First-principles data

| crystal | space group | theory | result |
|---|---|---|---|
| trigonal Pd2Ag3Au | P-3m1 | DFT-r2SCAN | nearest neighbours (Pd–Au) 2.81 Å; nearest neighbours (Pd–Ag) 2.83 Å |
| tetragonal MnNi6Ge | P4/mmm | DFT-r2SCAN | nearest neighbours (Mn–Ni) 2.50 Å; nearest neighbours (Ni–Ge) 2.50 Å; nearest neighbours (Ni–Ni) 2.50 Å |
| orthorhombic RbBeScSe3 | Cmcm | r2SCAN+rVV10 | nearest neighbours (Be–Se) 2.22 Å; nearest neighbours (Sc–Se) 2.69 Å; nearest neighbours (Rb–Se) 3.41 Å |
| monoclinic RbKTiO3 | P21/m | DFT-r2SCAN | nearest neighbours (Ti–O) 1.76 Å; nearest neighbours (K–O) 2.68 Å; nearest neighbours (Rb–O) 2.91 Å |
| hexagonal Ta4AuZnC2 | P-6m2 | DFT-r2SCAN | nearest neighbours (Ta–C) 2.17 Å; nearest neighbours (Ta–Zn) 2.83 Å; nearest neighbours (Ta–Au) 2.89 Å |
| monoclinic Bi2NiTiO6 | P21/c | r2SCAN+U | nearest neighbours (Ti–O) 1.98 Å; nearest neighbours (Ni–O) 2.08 Å; nearest neighbours (Bi–O) 2.27 Å |
| rhombohedral Na4ZnNp3N8 | R-3m | DFT-r2SCAN | nearest neighbours (Np–N) 2.15 Å; nearest neighbours (Zn–N) 2.35 Å; nearest neighbours (Na–N) 2.50 Å |
| monoclinic Zr3NiGa3 | C2/m | DFT-r2SCAN | nearest neighbours (Ni–Ga) 2.35 Å; nearest neighbours (Ga–Ga) 2.51 Å; nearest neighbours (Zr–Ga) 2.77 Å |
| CaMgAgSn2 | I-4m2 | DFT-r2SCAN | nearest neighbours (Sn–Sn) 2.77 Å; nearest neighbours (Ag–Sn) 2.83 Å; nearest neighbours (Mg–Sn) 2.83 Å; nearest neighbours (Ca–Sn) 3.49 Å |
| monoclinic ScTiSe3 | C2/m | DFT-r2SCAN | nearest neighbours (Ti–Se) 2.54 Å; nearest neighbours (Sc–Se) 2.67 Å |
| monoclinic Hf2ZrNi2Pd2Sb4 | Pm | DFT-r2SCAN | nearest neighbours (Ni–Sb) 2.54 Å; nearest neighbours (Pd–Sb) 2.62 Å; nearest neighbours (Hf–Ni) 2.72 Å; nearest neighbours (Zr–Ni) 2.74 Å; nearest neighbours (Hf–Sb) 2.79 Å |
| monoclinic Ni3Pd4Cu2 | C2/m | DFT-r2SCAN | nearest neighbours (Ni–Cu) 2.52 Å; nearest neighbours (Ni–Pd) 2.55 Å; nearest neighbours (Pd–Cu) 2.57 Å |